Calculations on ordered Cd$_{0.75}$Hg$_{0.25}$S$_{0.75}$Se$_{0.25}$ [P3m1, No. 156] with PET-MAD-S 1.6 (machine-learned potential) yield a volume of 26.4 Å^3/atom.

With MACE-MPA-0 (machine-learned potential), we obtain for WMo$_{5}$C$_{6}$ [Amm2, No. 38] (-1% uniaxial strain along [001]) a volume of 10.2 Å^3/atom.